Simulation summary

When a (101)-oriented monoclinic Ca3WO6 surface [P21/c] is calculated with DFT (r2SCAN) (remark: perhaps lowered by a distortion), the surface energy is 1.14 J/m².
We ran DFT (r2SCAN) on a (110)-oriented tetragonal Ni4Rh surface [I4/m] and found that its work function is 4.41 eV.
When a hydrogen interstitial defect in tetragonal CuHg3Be3AlTe8 [P-4] is calculated with r2SCAN+rVV10, against HSE06's band edges, the defect's donor level, below the conduction-band bottom is 0.86 eV, the defect's acceptor level, above the valence-band top is 0.89 eV, the defect's deepest level, from the nearer band edge is 0.86 eV and the formation energy of interstitial H⁺ at the valence-band top is 1.10 eV.
When a (11-21)-oriented trigonal MgAl3As3Te surface [P3m1] is calculated with r2SCAN+rVV10, the surface energy is 0.77 J/m².
When tetragonal Pt9ZnAl17 [I-4m2] is calculated with DFT (r2SCAN), the bulk modulus is 140 GPa.
When HgCd2ZnTe4 [P-4m2] is calculated with DFT (r2SCAN), the electronic permittivity by r2SCAN is 8.87.
We ran r2SCAN+rVV10 on a (10-1)-oriented monoclinic ordered Cs0.5Rb0.5ScO2 surface [Pc] (same orientation, cut at a different position) and found that its surface energy is 0.93 J/m².
We ran DFT (r2SCAN) on cubic PmB6 [Pm-3m] and found that its shear modulus is 115 GPa and its Young's modulus is 285 GPa.
When tetragonal DyRh2Ge2 [I4/mmm] is calculated with DFT (r2SCAN), the shear modulus is 72 GPa and the Young's modulus is 185 GPa.
When cubic ZrCu2Zn [Fm-3m] is calculated with DFT (r2SCAN), the net moment is 0.00 μB per atom.
When a (110)-oriented body-centered cubic Ta surface is calculated with r2SCAN+rVV10, the work function is 4.95 eV. Experimentally, the (110) surface of Ta (Im-3m) has a work function of 4.8 eV (bcc, single crystal, (110) face, thermionic emission).
When orthorhombic YCuWO6 [Pna21] is calculated with r2SCAN+U, the volume is 11.4 Å³ per atom.
When triclinic MnZn15Ge16As24P8 [P1] is calculated with DFT (r2SCAN), the density is 5.03 g/cm³, the energy above competing phases is 10 meV/atom, the cohesive energy is 3.10 eV/atom and the states at Fermi level is 0.00 per eV per atom.
When cubic BAsO3 [P213] is calculated with DFT (r2SCAN), the density is 1.98 g/cm³, the energy above competing phases is 14 meV/atom and the cohesive energy is 5.41 eV/atom.
We ran DFT (r2SCAN) on cubic Pb3Ru3O11 [Pn-3] and found that its density is 8.52 g/cm³, its energy above competing phases is 41 meV/atom, its cohesive energy is 4.60 eV/atom and its states at Fermi level is 0.09 per eV per atom.
When hexagonal Ca3CrN3 [P63/m] is calculated with hybrid DFT (HSE06), the theoretical band gap is 0.00 eV.
When Ga7As3O18 [P-1] is calculated with DFT (r2SCAN), the bulk modulus is 154 GPa.
When a (0001)-oriented trigonal IrSe2 surface [P-3m1] (sites: 1) is calculated with RPA, on RPBE's structures, the adsorption energy of H in the RPA is -0.49 eV, the adsorption energy of CO in the RPA is -0.06 eV and the adsorption energy of H less that of CO in the RPA is -0.42 eV.
We ran DFT (r2SCAN) on CoNi2Ge4 [C2/m] and found that its volume is 14.0 Å³ per atom.
We ran r2SCAN+rVV10 on triclinic GdIn13Se21 [P1] and found that its energy of formation is -0.76 eV per atom.
When a (01-12)-oriented rhombohedral LaYSe2F2 surface [R-3m] is calculated with r2SCAN+rVV10, the ionization potential is 5.89 eV.
When monoclinic La4FeIr5 [C2] is calculated with DFT (r2SCAN), the shear modulus is 23 GPa and the Young's modulus is 66 GPa.
We ran r2SCAN+rVV10 on Ru4Zn2SnGe [P4/mmm] (remark: the magnetic order is undecided) and found that its net moment is 0.13 μB per atom.
When NaLa3GeTe3 [I4132] is calculated with r2SCAN+rVV10, the density is 5.61 g/cm³, the energy above competing phases is 7 meV/atom and the cohesive energy is 4.75 eV/atom.